- Ca1 F1 Se2 Y1 (P4/nmm, #129): HSE calculated energy gap 0.48 eV
- Cu1 Mo2 O8 Zn1 (P1, #1): HSE calculated energy gap 3.65 eV
- Sb2O5 (Cmmm): HSE calculated energy gap 1.28 eV [experiment: Sb2O5 (phase not stated): band gap = 3.0 eV (anodic passive film on the metal)]
- Cs5 O2 Pd1 Se1 (P4/mmm, #123): r2SCAN+rVV10 calculated energy gap 0.00 eV
- Al2 Cl8 Pd1 (P21/c, #14): r2SCAN+rVV10 calculated energy gap 1.68 eV
- Ni6 Pd5 Pt1 (Immm, #71): HSE calculated energy gap 0.00 eV
- Ge1 Ni1 Pt2 (Fmmm, #69): HSE calculated energy gap 0.00 eV
- K5NpO6 (C2/m): HSE calculated energy gap 3.35 eV
- CaPb2TeO6 (P21/c): r²SCAN calculated energy gap 3.56 eV
- LaZn2Si2 (P4/mmm): r²SCAN calculated energy gap 0.00 eV
- BaMo3Te3 (P63/m): HSE calculated energy gap 0.00 eV
- Br1 Cl1 Sr1 (P21/m, #11): r2SCAN+rVV10 calculated energy gap 5.59 eV
- In2 O1 Ti6 (C2/m, #12): r²SCAN calculated energy gap 0.00 eV
- SrEu2(PO4)2 (R-3m): HSE calculated energy gap 3.74 eV
- RbAgFeBr5 (C2/c): HSE calculated energy gap 1.79 eV
- Si2 W2 Y1 (I4/mmm, #139): r²SCAN calculated energy gap 0.00 eV
- Ge1 Pb3 Se4 (R3m, #160): r2SCAN+rVV10 calculated energy gap 0.58 eV
- Cr2 In1 O8 Tl1 (C2/m, #12): r²SCAN calculated energy gap 2.58 eV
- Ga2 Pd8 Sc1 (C2/m, #12): r²SCAN calculated energy gap 0.00 eV
- Co3 Ga4 Y2 (Fmmm, #69): r²SCAN calculated energy gap 0.00 eV
- C4H14Br2N2O (C2/c): HSE calculated energy gap 6.04 eV
- CaZr(BO3)2 (R-3): HSE calculated energy gap 6.29 eV
- C26H30N8NiS4 (P-1, #2): r2SCAN+rVV10 calculated energy gap 1.36 eV
- Ce3 Fe1 Se8 Tl3 (R-3m, #166): r2SCAN+rVV10 calculated energy gap 0.00 eV